Calculated properties

film of lanthanum(001) on carbon(001) (diamond type) by r²SCAN+rVV10 => interface distance d_int 1.80 angstrom
silicon(110) covered by lanthanum monosilicide, with Bi segregation by r²SCAN with HSE06 band edges (remark: this method failed its lab check) => Schottky barrier height for electrons 0.39 eV, Schottky barrier height for holes 0.72 eV